Simulation summary

vdW-DF-cx predicts that Pb2TiSnO6 (P4/mmm) (remark: doubtful) has a reciprocal of the direction-averaged inverse hole effective mass of 1.436 m_e.
rigid-ion Morse (force field) gives BaSrTi2O6 (Amm2) (-1.2% biaxial strain in the (001) plane) (remark: doubtful) a strain energy per atom of 4.025 meV per atom and an average in-plane stress (tensile positive) of -4.396 GPa.